[r2SCAN+SOC] Sc2Ir6B (space group Fm-3m), point defect Ti_Sc, 1 out of 8: energy of substitution = 0.0 eV